Simulation summary

Q: What does r²SCAN+rVV10 give for a single Sb adatom on the W(100) surface (remark: the slab's magnetism may be an artefact)?
A: The minimum adatom–W distance in the ground-state adsorption geometry is 2.81 Å, the adsorption height at the most stable site, measured from the clean surface's topmost atom is 1.61 Å, the net Bader charge at the lowest-energy adsorption site is -0.59 e and the abs(m$_{s}$) of the adatom from Hirshfeld partitioning, lowest-energy adsorption site is 0.00 Bohr magnetons.